DFT results

With DFT-r2SCAN, we obtain for lithium tantalate (LiTaO$_3$) (space group P2$_1$3) a ratio of bulk to shear moduli (K/G) of 2.09, a v$_l$ of 5.37 km s⁻¹, a shear wave velocity of 2.90 km s⁻¹, an average sound velocity of 3.24 km s⁻¹, a Debye temperature θ$_D$ of 438 K and a minimal lattice thermal conductivity (k$_{min}$) of 1.3 W m⁻¹ K⁻¹. When LiTaO3 (R3c) is measured, the longitudinal speed of sound is 6.2 km/s (single crystal) and the transverse speed of sound is 3.6 km/s. When LiTaO3 (trigonal, R3c) is measured, the Debye temperature is 527.6 K (298 K, from elastic constants, Hill average of single-crystal elastic constants).
Calculations on the 99Ru Mössbauer spectrum of Cr4Ru (space group I4/m) with DFT-r2SCAN yield an isomeric shift of ruthenium referred to Ru metal of 0.02 mm/s, a Mössbauer quadrupole coupling of ruthenium of 0.31 mm/s, an electric field gradient V$_{zz}$ at Ru of 4.04 ×10²¹ V/m² and an asymmetry parameter of the electric field gradient at Ru of 0.00.
With r2SCAN+U+rVV10, we obtain for Br$_4$Cl$_2$K$_2$Mn (space group C2/m) a Cl 3p electron count per atom (filled states) of 5.5 and a centroid of the occupied Cl 3p PDOS (E$_{VBM}$ = 0) of -2.18 eV.
With r2SCAN+rVV10, we obtain for VWSe2S2 (space group P-6m2) an electric field gradient V$_{zz}$ at V of -5.00 ×10²¹ V/m², an asymmetry parameter of the electric field gradient at V of 0.00, a magnitude of e²qQ/h at the V site of 6.28 MHz, a highest V NQR frequency of 1.35 MHz, an electric field gradient V$_{zz}$ at W of -18.9 ×10²¹ V/m² and an asymmetry parameter of the electric field gradient at W of 0.00.
With DFT-r2SCAN, we obtain for RhSbY (space group Pnma) an Y 4d PDOS at E$_F$ (states/eV/Y atom) of 0.43, a Rh 4d PDOS at E$_F$ (states/eV/Rh atom) of 0.51, a Sb 5s PDOS at E$_F$ (states/eV/Sb atom) of 0.020 and a Sb 5p PDOS at E$_F$ (states/eV/Sb atom) of 0.31.
With r2SCAN+U, we obtain for Br$_6$CeCs$_2$K (space group Fm-3m) a spin splitting between the valence band edges of 1.62 eV and an onset of opposite-spin states above the bottom of the conduction band of 0.86 eV.
Calculations on Ga$_{12}$SnY$_4$ (space group Im-3m) with DFT-r2SCAN yield a N(E$_F$) including spin-orbit coupling of 0.45 per eV per atom.
With r2SCAN with spin–orbit coupling, we obtain for BaSr5As4 (space group C2/m) a SOC-corrected r2SCAN band gap of 0.22 eV.
With DFT-r2SCAN, we obtain for Au$_4$Ga$_3$MgSr$_2$ (space group P-4m2) an electric field gradient V$_{zz}$ at Sr of 1.64 ×10²¹ V/m², an asymmetry parameter of the electric field gradient at Sr of 0.17, a magnitude of e²qQ/h at the Sr site of 12.1 MHz, a highest Sr NQR frequency of 2.01 MHz, an electric field gradient V$_{zz}$ at Mg of 0.47 ×10²¹ V/m² and an asymmetry parameter of the electric field gradient at Mg of 0.00.
Calculations on AuGaLa$_4$N (space group Cmcm) with DFT-r2SCAN yield a free-carrier plasma energy without interband screening of 1.94 eV, a minimum unscreened plasma energy over polarizations of 0.95 eV, a lowest plasmon energy of 11.14 eV, a plasmonic quality factor −ε$_1$/ε$_2$ at 633 nm of 0.03, a solar-weighted absorptance of an optically thick sample of 48 % and a VLT (10 nm film) of 31 %.
With DFT-r2SCAN, we obtain for AlAu$_2$CaGa (space group P4/nmm) a N(E$_F$) including spin-orbit coupling of 0.38 per eV per atom.
With DFT-r2SCAN, we obtain for ordered SrRh$_2$Sn$_{1.5}$Ge$_{0.5}$ (space group P-4m2) a Sr 4d PDOS at E$_F$ (states/eV/Sr atom) of 0.39, a Rh 4d PDOS at E$_F$ (states/eV/Rh atom) of 0.44, a Sn 5s PDOS at E$_F$ (states/eV/Sn atom) of 0.043, a Sn 5p PDOS at E$_F$ (states/eV/Sn atom) of 0.39, a Ge 4s PDOS at E$_F$ (states/eV/Ge atom) of 0.038 and a Ge 4p PDOS at E$_F$ (states/eV/Ge atom) of 0.56.
Calculations on ClI$_3$Sn (space group P2$_1$) with r2SCAN+rVV10 yield a NN Sn–Cl separation of 2.34 Å and a NN Sn–I separation of 2.66 Å.
Calculations on As$_2$CaCePt$_2$ (space group P-3m1) with DFT-r2SCAN yield a Ce 5d electron count per atom (filled states) of 2.0, a centre of gravity of the occupied Ce 5d states with respect to the Fermi energy of -3.02 eV, a Ce 4f electron count per atom (filled states) of 1.2, a centre of gravity of the occupied Ce 4f states with respect to the Fermi energy of -0.36 eV, a Pt 5d electron count per atom (filled states) of 9.1 and a centre of gravity of the occupied Pt 5d states with respect to the Fermi energy of -3.33 eV.
Calculations on Na3Y2NpSe6 (space group C2/m) with DFT-HSE06 yield a calculated bandgap energy of 2.03 eV.
Calculations on HfNa$_8$P$_4$ (space group Fd-3m) with DFT-r2SCAN yield an electric field gradient V$_{zz}$ at Hf of 0.00 ×10²¹ V/m², an electric field gradient V$_{zz}$ at P of -2.81 ×10²¹ V/m² and an asymmetry parameter of the electric field gradient at P of 0.00.
Calculations on UNi$_{2}$Ru (space group #123) with DFT-r2SCAN yield a formation enthalpy of -0.33 eV per atom.
Calculations on Ag$_2$CuS$_4$Ta (space group Pmn2$_1$) with DFT-HSE06 yield a calculated E$_g$ (direct) of 2.38 eV, a calculated band-gap energy (incl. SOC) of 2.16 eV and a calculated minimum direct band gap with spin-orbit coupling of 2.35 eV.
Calculations on TlAgMnBr5 (space group C2/c) with DFT-r2SCAN yield a mean combined spin moment of each Mn atom and the polarization it induces of 3.99 μ_B.
With DFT-r2SCAN, we obtain for Mo$_3$Nb$_4$V (space group Pmmm) a Nb 4d electron count per atom (filled states) of 4.2, a centre of gravity of the occupied Nb 4d states with respect to the Fermi energy of -2.06 eV, a V 3d electron count per atom (filled states) of 3.8, a centre of gravity of the occupied V 3d states with respect to the Fermi energy of -1.45 eV, a Mo 4d electron count per atom (filled states) of 5.3 and a centre of gravity of the occupied Mo 4d states with respect to the Fermi energy of -2.00 eV.
With r2SCAN+U+rVV10 shifted to the HSE06 gap, we obtain for Cs2AgVBr6 (space group Fm-3m) a refractive index extrapolated to infinite wavelength of 2.01, an optical dielectric constant of 4.04, an index of refraction n for 589 nm light of 2.12, a threshold energy for direct absorption of 1 per micrometer of 2.53 eV, a calculated energy difference ΔE (absorption onset minus band gap) of 0.02 eV and a threshold energy for direct absorption of 10 per micrometer of 3.47 eV.
With r2SCAN+rVV10 shifted to the HSE06 gap, we obtain for C11H12ClFN2O2 (space group P-1) a real part of the refractive index at 589 nm with the electric field 26° off the a axis of 1.54, a refractive index (589 nm, 15° from c) of 1.78 and a refractive index n at 42° from [010] (λ = 589 nm) of 1.99.
With r2SCAN+rVV10, we obtain for platinum disulfide (PtS$_2$) (space group P2$_1$/c) a mass per unit volume of 7.37 g/cm3. Experimentally, PtS2 (P-3m1) has a density of 7.66 g/cm³ (298 K).
With r2SCAN+rVV10, we obtain for CsI$_6$PuY (space group P312) a total magnetic moment per atom of 0.67 μB per atom.